Simulation summary

- monoclinic NdS<sub>4</sub>TbTl<sub>2</sub> (P2/m): hybrid DFT (HSE06) (remark: 4f levels left out) calculated smallest direct band-gap energy E<sub>g</sub>,dir 2.24 eV, calculated E<sub>g</sub>^SOC 2.10 eV, calculated minimum direct band gap with spin-orbit coupling 2.22 eV